Computed values

Ag-Cu-Ga-Sn compound Ag₅CuGaSn in Pmm2, +1.5% uniaxial strain along [100], other dimensions held by GGA-PBE -> density of states within about 0.2 eV of the Fermi energy 0.278 states/eV per atom, elastic strain energy 1.497 meV/atom, applied uniaxial stress (σ > 0 for tension) 1.868 GPa
Nb-Mo-Al compound Nb₃Mo₃Al₂ in R32, -1% biaxial strain in the (0001) plane by revPBE -> density of states within about 0.2 eV of the Fermi energy 1.009 states/eV per atom, elastic strain energy 3.171 meV/atom, average in-plane normal stress (+ tensile, − compressive) -2.971 GPa
BaSrRu2O6 in Imm2 by GGA-PBEsol -> density of states within about 0.2 eV of the Fermi energy 0.508 states/eV per atom, spin polarisation near the Fermi level -11.16 %
Li-Zr-Au compound LiZrAu₂ in Fm-3m, at 2 GPa by GGA-PBEsol -> density of states within about 0.2 eV of the Fermi energy 0.664 states/eV per atom, ⟨v_F⟩ 4.993 10⁵ m/s
magnesium scandium bismuth oxide (Mg₂ScBiO₆) in P4/mmm by GGA-PBE (remark: doubtful) -> density of states within about 0.2 eV of the Fermi energy 0.026 states/eV per atom
ordered Si₀.₅Ge₀.₁₂₅Sn₀.₃₇₅ in P2, +3% uniaxial strain along [010], other dimensions held by vdW-DF -> density of states within about 0.2 eV of the Fermi energy 0.026 states/eV per atom
tantalum tungsten selenide (TaWSe₄), 2D form by GGA-PBE -> density of states within about 0.2 eV of the Fermi energy 0.545 states/eV per atom
Mo-Co-Ni compound Mo₂Co₃Ni₃ in P4mm by GGA-PBEsol -> density of states within about 0.2 eV of the Fermi energy 1.183 states/eV per atom
tungsten vanadium sulfide (WVS₄) in P-6m2, +1.5% shear strain between [0001] and [11-20] by GGA-PBEsol -> density of states within about 0.2 eV of the Fermi energy 0.415 states/eV per atom, spin polarisation near the Fermi level -22.97 %, maximum local spin moment 0.426 μB
MoSiAs in P4/nmm by GGA-PBE -> density of states within about 0.2 eV of the Fermi energy 0.588 states/eV per atom, Voigt–Reuss–Hill shear modulus 84.59 GPa, isotropic Young's modulus in the Voigt–Reuss–Hill (VRH) scheme 215.6 GPa, second-order elastic constant C11 238.5 GPa, second-order elastic constant C12 138.6 GPa, second-order elastic constant C13 103.2 GPa
NbCo2 in Fd-3m by GGA-PBE -> density of states within about 0.2 eV of the Fermi energy 1.573 states/eV per atom
hafnium vanadium nitride (Hf₂VN₃) in I4/mmm, on the lattice of Hf2ZrN3 by r²SCAN (remark: doubtful) -> density of states within about 0.2 eV of the Fermi energy 0.255 states/eV per atom
Ag2NiSn in Pmm2, +3% biaxial strain in the (001) plane by GGA-PBEsol -> density of states within about 0.2 eV of the Fermi energy 0.483 states/eV per atom, elastic strain energy 9.778 meV/atom, average in-plane normal stress (+ tensile, − compressive) 3.317 GPa
Pd-Li-Bi compound Pd₂LiBi in Fm-3m by GGA-PBE -> density of states within about 0.2 eV of the Fermi energy 0.458 states/eV per atom, ⟨v_F⟩ 6.354 10⁵ m/s
platinum nickel germanide (PtNiGe) in P6₃/mmc by r²SCAN+rVV10 -> density of states within about 0.2 eV of the Fermi energy 0.571 states/eV per atom
niobium vanadium oxide (NbVO₄) in Cmmm, +0.75% uniaxial strain along [001] by GGA-PBEsol (remark: doubtful) -> density of states within about 0.2 eV of the Fermi energy 0.590 states/eV per atom, elastic strain energy 0.564 meV/atom
Ag5NI2 in R-3m by r²SCAN -> density of states within about 0.2 eV of the Fermi energy 0.149 states/eV per atom
TiCoCu2 in P4mm by GGA-PBE (remark: doubtful) -> density of states within about 0.2 eV of the Fermi energy 0.546 states/eV per atom
Mn-Pt compound MnPt₃ in Pm-3m, on the lattice of MnCo3 by GGA-PBEsol -> density of states within about 0.2 eV of the Fermi energy 1.080 states/eV per atom, maximum local spin moment 0.000 μB [experiment: unstrained MnPt3 (Cu3Au type, Pm-3m): ordered moment 3.6 μB (for Mn, 77 K, neutron diffraction and magnetization)]
niobium tin platinum sulfide (NbSnPtS₆) in Cm, -1.6% biaxial strain in the (010) plane by PBE+D3(BJ) -> density of states within about 0.2 eV of the Fermi energy 0.411 states/eV per atom, elastic strain energy 3.125 meV/atom, average in-plane normal stress (+ tensile, − compressive) -1.436 GPa
manganese boride (MnB₂) in P6/mmm, on the lattice of TiB2 by r²SCAN -> density of states within about 0.2 eV of the Fermi energy 0.394 states/eV per atom, ⟨v_F⟩ 3.425 10⁵ m/s, spin polarisation near the Fermi level 62.98 %, maximum local spin moment 3.249 μB [experiment: unstrained MnB2 (P6/mmm): ordered moment 2.6 μB (for Mn, 77 K)]
ReSnS₂Se₂ in P3m1, +1.5% biaxial strain in the (0001) plane by PBE+D3(BJ) -> density of states within about 0.2 eV of the Fermi energy 0.403 states/eV per atom, elastic strain energy 5.277 meV/atom, average in-plane normal stress (+ tensile, − compressive) 2.907 GPa
hafnium nickel silicide (HfNi₂Si₂) in I4/mmm, at 9 GPa by GGA-PBE -> density of states within about 0.2 eV of the Fermi energy 0.517 states/eV per atom
silver copper antimonide (Ag₅CuSb₂) in Pmm2 by LDA -> density of states within about 0.2 eV of the Fermi energy 0.267 states/eV per atom